DFT-r2SCAN predicts that the near-interfacial Zn-on-In defect (H added) in Al2O3 (amorphous) on In2O3(001) (bixbyite) (3.9 Å deep in bixbyite-phase In2O3, relative to interface 1) (remark: one site in one model; not checked against measurements) has a binding energy (positive if bound) relative to interstitial H 7.3 Å into the bixbyite In2O3 (Fermi level at the VBM of bixbyite In2O3) of 0.50 eV, a binding energy (positive if bound) relative to interstitial H 7.3 Å into the bixbyite In2O3 (Fermi level at mid-gap of bixbyite In2O3) of 0.75 eV and a binding energy (positive if bound) relative to interstitial H 7.3 Å into the bixbyite In2O3 (Fermi level at the CBM of bixbyite In2O3) of 0.75 eV.